First-principles data

| crystal | symmetry | theory | atomic volume [A^3/atom] |
|---|---|---|---|
| CoMn₂O₄ | I4₁/a, #88 | r²SCAN+rVV10 | 10.5 |
| CoFe₂CrO₆ | R3, #146 | r²SCAN+U | 9.7 |
| Ca₂MnOsO₆ | P2₁/c, #14 | DFT-PBE | 11.3 |
| Ni₅ZnAl₂ | Pmm2, #25 | DFT (r2SCAN) | 11.3 |